First-principles data

At the DFT code (PBE) with saddles level, 0.15% Y-doped Cu with 60 nm grains and Σ5(100) twist GBs shows a GB self-diffusion activation energy (solute-covered boundary) of 1.03 eV, a residual solute content in the grains of 0.029 at%, a segregation energy E_seg of -1.48 eV and a log10 hours to failure of 3.36.

According to VASP (PBEsol) with Borisov's relation, Al–0.15% Ca with a grain size of 200 nm and Σ5(310) grain boundaries has a GB self-diffusion activation energy (solute-covered boundary) of 1.31 eV, a residual solute content in the grains of 0.086 at%, a segregation energy E_seg of -1.36 eV and a log10 hours to failure of 3.61.

According to DFT-PBE, Cu–0.11% Zr with a grain size of 120 nm and Σ5(310) grain boundaries has a GB self-diffusion activation energy (solute-covered boundary) of 1.36 eV and a segregation energy E_seg of -1.80 eV.

According to our DFT code (PBE) with saddles, Al with 0.3% Ca, 50 nm grains and Σ5(310) boundaries has a GB self-diffusion activation energy (solute-covered boundary) of 1.06 eV, a residual solute content in the grains of 0.045 at%, a segregation energy E_seg of -1.43 eV and a log10 hours to failure of 3.35.

At the DFT code (PBE) with saddles level, Al–0.1% Y with a grain size of 200 nm and Σ5(310) grain boundaries shows a GB self-diffusion activation energy (solute-covered boundary) of 1.13 eV, a residual solute content in the grains of 0.036 at%, a segregation energy E_seg of -1.39 eV and a log10 hours to failure of 3.59.